{"formula": "tungsten disulphide", "sg": "P6̄m2", "case": "at a pressure of 1.5 GPa", "xc": "HSEsol", "electron band mass [m₀]": 0.54}
{"formula": "MoGe2", "sg": "Pnma", "xc": "SOGGA", "remark": "doubtful: it includes the strain energy of another functional's geometry", "enthalpy of formation [eV per atom]": -0.30}
{"formula": "Fr2Cu2Br3Cl3", "sg": "R-3m", "xc": "DFT-PBEsol", "theoretical band-gap energy [eV]": 0.00}
{"formula": "Li2SiO3", "sg": "Cmc21", "xc": "MACE-MPA-0 (machine-learned potential)", "enthalpy of formation [eV per atom]": -2.67, "lab value": "formation enthalpy -1649.5 kJ/mol, or -2.8493 eV/atom (orthorhombic, 298.15 K)"}
{"formula": "LiInGeS₄", "sg": "I4̄", "xc": "PET-OMAD-S+D3(BJ) (machine-learned potential)", "remark": "without LO-TO splitting", "maximum zone-center phonon frequency (no LO-TO splitting) [1/cm]": 414}
{"formula": "Zr2TiV6Mn3", "sg": "Immm", "case": "+0.5% uniaxial strain along [001]", "xc": "DFT-r2SCAN", "atomic volume [Å3/atom]": 14.2}
{"formula": "SrCaAg2F8", "sg": "I422", "xc": "DFT-r2SCAN", "enthalpy of formation [eV per atom]": -2.77}
{"formula": "double perovskite Ca₂CoTeO₆", "case": "FM ordering", "xc": "DFT-PBEsol", "atomic volume [Å3/atom]": 11.6}
{"formula": "In4Sn4BiSb3", "sg": "Pm", "xc": "DFT-HSE06", "mean density of states in a window of roughly ±0.4 eV centred on E_F [states/eV per atom]": 0.346}
{"formula": "HgSbP", "sg": "R3m", "case": "with the lattice vectors of HgAsP", "xc": "OFR2", "mean density of states in a window of roughly ±0.2 eV centred on E_F [states/eV per atom]": 0.073}
{"formula": "Heusler GdAg₂In", "case": "+2.25% shear deformation between [110] and [001]", "xc": "DFT-r2SCAN", "mean density of states in a window of roughly ±0.2 eV centred on E_F [states/eV per atom]": 0.337, "Fermi-surface average of v_F [10⁵ m/s]": 7.306, "spin polarization near the Fermi level [%]": -18.35, "highest spin magnetic moment among all atomic sites [μB]": 7.141, "ΔE vs. the undeformed cell [meV per atom]": 1.428, "shear stress component [GPa]": 0.937}
{"formula": "cesium manganese tribromide", "sg": "P6₃/mmc", "case": "-2% biaxial strain parallel to (0001)", "xc": "PBEsol+DMFT", "remark": "not the ground state", "largest screened d-shell local moment in the paramagnetic phase [μB]": 4.844, "highest instantaneous on-site magnetic moment of the d electrons [μB]": 4.860}
{"formula": "FeCo₄Pt", "sg": "P6/mmm", "xc": "WC", "magnetic moment [Bohr magnetons per atom]": 1.63}
{"formula": "Mg₂Ni₂Si₃", "sg": "C2/m", "xc": "PET-OMat-S (machine-learned potential)", "atomic volume [Å3/atom]": 14.2}
{"formula": "RbKNaP", "sg": "P63mc", "xc": "SOGGA", "bulk modulus B_0 [GPa]": 17}
{"formula": "tellurium disulfide", "sg": "P3̄m1", "xc": "HSE06+D3(BJ)", "atomic volume [Å3/atom]": 22.8}